Computed values

β-Si3N4(0001) with 6.0 OH and 6.0 NH per nm², HfI4 adsorbed, 1.50 nm² cell / transition-state theory on HSE06-D3(BJ)//r2SCAN+rVV10 (remark: not checked against measurements; includes a surface proton's move; the slab has a lower form) / molecular desorption activation energy from the local Arrhenius slope at 250 °C: 1.87 eV / log10 k_des (k_des in s⁻¹) for desorption of the intact molecule at 150 °C: -4.0 / log10 k_des (k_des in s⁻¹) for desorption of the intact molecule at 250 °C: 0.3 / log10 k_des (k_des in s⁻¹) for desorption of the intact molecule at 350 °C: 3.2 / log10 k_des (k_des in s⁻¹) for desorption of the intact molecule at 450 °C: 5.2
amorphous Ga-Zn mixed oxide with a molar Ga-to-Zn ratio of 1:2, Zn atom (neighbours O at 1.90, 1.95, 2.02 and 2.08 Å; nearest metal Zn at 2.99 Å; 4.97 Å from the defect) at an O vacancy (charge +1; the missing O was bonded to 2 Ga and 2 Zn; nearest metals Ga at 1.7 Å, Zn at 2.4 Å, Zn at 2.7 Å, Ga at 2.9 Å and Zn at 3.3 Å) / HSE06 on r2SCAN geometries (remark: a learned potential made the glass; it may ionize in a larger cell; this form is never the stable one in HSE06) / N_s↑ − N_s↓ in the atom's PAW sphere: 0.001 electrons / n_p↑ − n_p↓ within the atomic PAW sphere: 0.001 electrons / spin-up minus spin-down d occupation in the atom's PAW sphere: 0.000 electrons
bixbyite indium(III) oxide, Oᵢ defect, most favourable atomic arrangement for each defect charge / DFT-HSE06 (remark: the supercell may bias an open shell's anisotropy; not checked against measurements) / hydrostatic strain-induced shift in formation energy for charge state q = +1 at ΔV/V = -1.5%, with E_F at the valence band maximum: 159 meV / hydrostatic strain-induced shift in formation energy for charge state q = +1 at ΔV/V = +1.5%, with E_F at the valence band maximum: -155 meV / formation energy shift for q = +1 at E_F = E_V under -2% in-plane biaxial strain on (001), energetically preferred orientation: 170 meV / formation energy shift for q = +1 at E_F = E_V under +2% in-plane biaxial strain on (001), energetically preferred orientation: -226 meV / formation energy at -1% strain under [110] uniaxial stress relative to the unstrained crystal, charge state +1, energetically most favourable orientation, Fermi level at the valence band maximum: 14 meV / formation energy at +1% strain under [110] uniaxial stress relative to the unstrained crystal, charge state +1, energetically most favourable orientation, Fermi level at the valence band maximum: -72 meV
gaseous SiMe2(OEt), name: ethoxodimethylsilicon / ωB97M-V without VV10//ωB97X-D3(BJ) (remark: not checked against measurements) / α_iso (static, electronic): 13.2 Å^3
gaseous aluminium triiodide (AlI3), Al atom (bonded to 3 I), isolated molecule / RPBE ΔSCF on r2SCAN+rVV10 geometries (remark: its lab check passed, but lacked some of these elements; its calibration, in a metal, may not carry over) / Al 2p3/2 BE (vs. E_vac, one-point calibration to experiment): 81.39 eV
wurtzite Al₀.₇₅Sc₀.₂₅N in which Mg replaces 4.17% of the cations and O replaces 4.17% of the anions, fully relaxed, single Al₃₄Sc₁₂Mg₂N₄₆O₂ SQS, single domain / DFT-PBEsol (remark: not checked against measurements) / e33: 2.46 C/m² / e31: -0.78 C/m² / e15: -0.29 C/m² / e31,f: -2.25 C/m²
amorphous phase of InGaZnO₄ (3 K/ps quench), Zn atom (bonded to 4 O at 1.88 to 2.22 Å), pristine, quenched model 2 / LAK on r2SCAN geometries (remark: such values missed their lab check; a learned potential made the glass) / QCC C_Q for Zn-67: 33.1 MHz
Pca2₁ HfO₂ with 3.12% Ca on cation sites, compensated by vacancies on 1.56% of O sites, (001) epitaxial film, +1% biaxial strain, alloy modeled by one Hf₃₁CaO₆₃ SQS, polarization reversal of 32 formula units along the lowest path found without constraints / HSE06 on r2SCAN+rVV10 geometries (remark: not checked against measurements; the path passes a structure below both polar states) / switching barrier E_b: 19.5 meV per formula unit
an isolated pair of neutral S and Cr atoms, lowest electronic state found, spin-unrestricted / scalar-relativistic r2SCAN / 2M_S at R = 1.8 Å: 4
amorphous indium gallium zinc oxide with an atomic ratio of In:Ga:Zn = 5:1:3, O atom (bonded to 2 In and 1 Ga; 3.50 Å from the defect) at an O vacancy (charge +2; the missing O was bonded to 1 Ga and 2 Zn; nearest metals Zn at 2.4 Å, Zn at 2.5 Å, Ga at 2.7 Å, In at 2.9 Å and Ga at 3.4 Å) / DFT-r2SCAN (remark: not checked against measurements; a learned potential made the glass; without the cell's charged background, about 0.2 eV higher per unit of positive charge; with the core hole its sign may differ) / initial-state O 1s core-level binding energy shift relative to the O average in the defect-free film: -0.46 eV / O 1s binding energy shift without final-state effects, relative to the same atom in the absence of the defect: 0.11 eV
a shorted capacitor of tetragonal (P4mm) PbTiO3 (001) between Pt(001) electrodes, 17 cation planes thick, ending in TiO2, fcc Pt strained to fit the film, abrupt single-domain model, with Sn in place of all the outermost cations at its top interface, polarized toward the top interface, at the interface that the polarization points toward / r2SCAN+rVV10 (remark: not checked against measurements) / surface density of contacts between the film's Sn and the electrode's Pt: 26.6 per nm² / minimum d(Sn–Pt) across the interface (film Sn, electrode Pt): 2.93 Å / avg. contact length, film Sn to electrode Pt: 2.93 Å
o-hafnia [Pca2₁, orthorhombic], migration of the arsenic interstitial, path: the lowest for long-range travel along one line, charge -1 / DFT-r2SCAN (remark: a rival form or path lies close; not checked against measurements) / activation energy for migration under hydrostatic strain, volume change -1.5%: 0.498 eV / activation energy for migration under hydrostatic strain, volume change +1.5%: 0.638 eV / E_m at -2% biaxial (001) in-plane strain: 0.235 eV / activation energy for migration with uniaxial stress along [100] giving -1% strain: 0.545 eV / activation energy for migration with uniaxial stress along [100] giving +1% strain: 0.600 eV
gas-phase reaction SbH2(tBu) → SbH2 + tBu / ωB97M(2)//PBE0-D3(BJ) / bond dissociation energy at 298 K (as an enthalpy): 214.7 kJ mol⁻¹
[Ga(C₅H₅N)(H₂O)₅]3+ (solvent: water), octahedral, singlet, ligand bound by 1 ring N; ligand, in any protonation state: pyridine / ωB97M-V/SMD//B3LYP-D4 with no outer waters / HOMO energy: -10.341 eV / E_LUMO (possibly a diffuse state): 0.127 eV / continuum solvation energy: -1814.0 kJ mol⁻¹ / dipole moment in the center-of-mass frame: 14.64 D
monoclinic arsenic selenide, Bᵢ defect / r2SCAN+rVV10 with HSE06 band edges (remark: a lower state may be missing) / minimum stable charge q_min: -1 e
O vacancy near the interface of amorphous HfO₂ on single-layer WSe₂, at a depth of 5.0 Å in amorphous HfO₂ from interface 2, 3-fold coordinated by Hf / HISS (remark: one site in one model; shallow levels aren't counted; the defect moves or rebonds away from this site; a lower structure may be missing) / stable net charge for a Fermi energy anywhere between the band edges of the WSe₂ monolayer: 2 e
Al/Pt-terminated B20 PtAl(100) with a flat, clean surface, cut with its top layer 0.92 Å above the next (Al/Pt) layer, termination variant 1, primitive surface cell / r2SCAN + Boltzmann transport (remark: this method missed its lab check on pure metals; leaves out conduction by topological surface states) / 1 − p, with p the Fuchs specularity parameter (0 for specular reflection): 0.416 / Δρ·d per surface, thick-film limit, averaged over current directions: 30.06 μΩ cm nm / single-surface contribution to Δρ·d in a thick film with current along the better-conducting of two orthogonal in-plane axes: 28.50 μΩ cm nm / resistivity increase times film thickness per surface in the thick-film limit, for current along the more resistive of two perpendicular surface axes: 31.61 μΩ cm nm / diffuse fraction (1 − p) for the unrelaxed atomic positions, 0 for mirror-like reflection: 0.395 / resistivity increase due to surface scattering times film thickness, per surface, for thick films with specularity set to zero: 72.28 μΩ cm nm
model native oxide of W: a-WO₃, 4.1 OH nm⁻², reaction MoCl5 → MoCl4* + Cl* at a full inhibitor layer of bis(dimethylamino)dimethylsilane (bound by SiMe2(NMe2)2 + 2 H* → SiC4H13N* + C2H7N; 2.0 per nm²), 1.46 nm² supercell / rev-vdW-DF2//r2SCAN+rVV10 (remark: not checked against measurements; a product has no bond to the surface, and might desorb; one patch of a glass that a learned potential made; other bonds change too; the reference layer relaxed to a lower form) / reaction energy from the separated reactants to the adsorbed products: -1.01 eV
wurtzite ZnO [P63mc], Al on Zn's site next to Na on Zn's site, charge 0, atom: O with 1 Al at 1.75 Å, 2 Zn at 1.98 to 1.99 Å and 1 Na at 2.23 Å, 1.7 Å from the defect / r2SCAN ΔSCF (remark: such values missed their lab check) / O 1s core-level shift (CLS) referenced to the ideal bulk crystal: 0.12 eV / O 1s BE shift due to initial-state effects, relative to the perfect lattice: -0.35 eV / final-state contribution to the O 1s core-level shift relative to the perfect crystal: 0.47 eV
a free-standing (010) film of 6 cation layers cut from polar orthorhombic (Pca21) Hf0.5Zr0.5O2, polar axis c, Hf and Zr in alternate planes, at -1.5% biaxial strain, bare / HSE06 on r2SCAN+rVV10 geometries (remark: this method missed its lab check; the k-mesh can miss a band edge) / ionisation energy from the bulk band edge (mean of both faces): 8.35 eV
Cl interstitial in amorphous In-Ga-Zn-O (In:Ga:Zn = 5:1:6), at a site where it rests at charge -1 as a chloride ion, with Cl bonded to Zn at 2.31 Å, Zn at 2.37 Å, In at 2.98 Å, Fermi level at the conduction band minimum, against ½Cl2 / HSE06 (relaxed in HSE06) (remark: a learned potential made the glass; not checked against measurements; one site in one model) / formation energy at charge -1: -0.69 eV
clean (110)-oriented GaAs surface, O atom (bonded to H and C; donating an H bond to O) of intact adsorbed acetylacetone (enol), adsorbed at an areal density of 0.74/nm² / HSE06 ΔSCF on r2SCAN+rVV10 geometries (remark: not checked against measurements; less sure, as electrons probably drifted into a level that the hole pulls down) / core-level O 1s binding-energy shift (relative to O bonded to H and C in gaseous Hacac): 0.11 eV
α-tellurium dioxide, As_Te defect / DD-RSH-CAM (remark: this method missed its lab check) / q_max (stable charge states): 1 e / minimum stable charge q_min: -1 e
bare TiN(100) versus amorphous SiO2 with 4.1 OH per nm², initial uptake of (1-ethyl-1,4-cyclohexadiene)(ethylbenzene)ruthenium after the inhibitor (dimethylamino)trimethylsilane (100 Pa; a full layer wherever it stays), precursor at 10 Pa / transition-state theory on optB88-vdW//r2SCAN+rVV10 (no better than guessing on published processes) (remark: r2SCAN+rVV10 missed its lab check on sticking probabilities; first steps on ideal surfaces, not a film's selectivity; one patch of a glass that a learned potential made; the limits are for a further step that takes 1 s or no time; the reference surface relaxed to a lower form; the slab has a lower form; this approach missed its lab check on selectivity; uptake on SiO2 is rough; uptake on TiN(100) may be too low) / log₁₀ of uptake rate on TiN(100) over SiO₂ (lower limit, 150 °C): 35.1 / log₁₀ of uptake rate on TiN(100) over SiO₂ (lower limit, 250 °C): 28.5 / upper bound of the log10 uptake-rate ratio of TiN(100) to SiO₂ at 150 °C: 43.7 / upper bound of the log10 uptake-rate ratio of TiN(100) to SiO₂ at 250 °C: 30.9
HCOOH(ads) → CHOH(ads) + O(ads) on Mo(110) at a Cl precoverage of 8.9 nm⁻², surface cell area 1.12 nm² / rev-vdW-DF2 (remark: this method missed its lab check on clean surfaces' barriers; the layer rearranges into a higher form than its reference, and a lower one may exist; any barrier to entering the layer is left out) / transition-state energy relative to the gas-phase reactant: 0.25 eV
amorphous In-Zn mixed oxide with a molar In-to-Zn ratio of 2:1, O atom (bonded to 2 In and 1 Zn; to 2 In and 2 Zn without the defect; 2.41 Å from the defect) at an O vacancy (charge +2; the missing O was bonded to 3 In and 1 Zn; nearest metals In at 2.1 Å, In at 2.2 Å, Zn at 2.3 Å, In at 2.7 Å and Zn at 3.2 Å) / HSE06 on r2SCAN geometries (remark: such values missed their lab check; a learned potential made the glass; includes a lasting rearrangement of the glass) / ¹⁷O NMR quadrupolar coupling parameter C_Q: 6.63 MHz
Si(110) with a monolayer of H (one on each outermost Si atom), etch step (*Si)(*SiH)2SiH + HBr(g) → (*SiH)2SiHBr + *SiH (HBr breaking the Si-Si back bond), 1.25 nm² surface cell / RPBE//r2SCAN+rVV10 (remark: not checked against measurements) / initial-state adsorption energy E_ad (negative for binding): 0.05 eV / reaction energy from separated reactants to product: 0.02 eV
a-Al₂O₃ on a-InGaZnO₄, Al atom (bonded to 4 O at 1.72 to 1.77 Å; 5.5 Å into the amorphous Al2O3 from the interface) in a stack / r2SCAN ΔSCF on HSE06 geometries (remark: atoms' shifts narrowly missed their lab check; one small model of the interface; the frozen core made Al's shifts 12% off in test molecules) / Al 2p chemical shift from the average binding energy in the bulk-like region of the amorphous Al₂O₃: -0.41 eV
TiCl₄/a-Al₂O₃ (7.2 F nm⁻²), molecular adsorption, coverage 0.90 nm⁻² / r2SCAN+rVV10 (remark: partly dissociated, with a bond stretched by over 18%; one small patch, and a learned potential made the glass; the surface is metastable, as it has a lower form; a bond of the surface opens) / shortest Cl(adsorbate)-Al(surface) bond length: 2.30 Å / shortest Ti(adsorbate)-O(surface) bond length: 1.73 Å / largest Ti-Cl bond length change upon adsorption: 0.492 Å
amorphous In-Ga-Zn oxide (In:Ga:Zn = 2:3:1), O atom (neighbours Ga at 1.87 Å (which has 4 O), In at 2.10 Å (4 O), In at 2.25 Å (6 O); 3.1 Å from the defect) at an O vacancy holding one H (charge 0; as H on metal; the missing O was bonded to 2 In, 1 Ga and 1 Zn; nearest metals In at 1.9 Å, In at 2.0 Å, In at 2.6 Å, In at 2.8 Å and Ga at 3.4 Å) / LAK on r2SCAN geometries (remark: not checked against measurements; a learned potential made the glass; this form is never the stable one in HSE06) / ¹⁷O isotropic hyperfine coupling constant: -76.0 MHz / principal ¹⁷O HFCC (smallest in magnitude): -60.0 MHz / intermediate-magnitude principal component of the oxygen-17 hyperfine interaction: -60.0 MHz / ¹⁷O hyperfine principal value (largest in magnitude): -108 MHz
reaction WSCl₄(g) + e⁻ → WSCl₃⁺(g) + Cl⁻(g) + e⁻ / ωB97M-V//ωB97X-D3(BJ) (remark: not checked against measurements) / reaction threshold energy from thermochemistry at 0 K: 7.00 eV
TaP (tantalum phosphide) [I4₁md, tetragonal], free-standing (001) slab, 1.14 nm thick,, 8-atomic-layer slab, asymmetrically terminated, topmost layer Ta / RPBE on rescaled r2SCAN geometries (remark: functionals differ widely on its moments) / maximum magnetic moment per atomic site: 0.49 μB / minimum local magnetic moment (negative if antiparallel to the largest): -0.02 μB / signed sum of atomic magnetic moments in the 8-atom cell: 0.49 μB